A Ga atom (neighbours O at 1.80, 1.83, 1.87 and 1.87 Å; nearest metal Zn at 2.84 Å) in amorphous InGaZnO4 of low density (5.24 g/cm³) (defect-free, quenched sample 3) was studied in LAK ΔSCF on r2SCAN geometries (remark: not checked against measurements; a learned potential made the glass), where its XPS chemical shift ΔE_b of the Ga 2p level relative to its mean in the defect-free film equals -0.14 eV. The complex formed by a Sn dopant on a Ga site and an O vacancy defect in β-Ga2O3 (charge +1, on the O site with 3 Ga at 1.84 to 1.94 Å and the Ga site with 4 O at 1.84 to 1.87 Å, atom: Ga with 5 O at 1.91 to 2.03 Å, 2.1 Å from the defect) was studied in HSE06 ΔSCF on r2SCAN geometries (remark: such values missed their lab check, which had only other elements), where its Ga 2p core-level shift relative to the same site in the perfect crystal equals 0.69 eV and its Ga 2p core-level binding energy shift relative to the average over Ga sites in the perfect crystal equals 0.65 eV.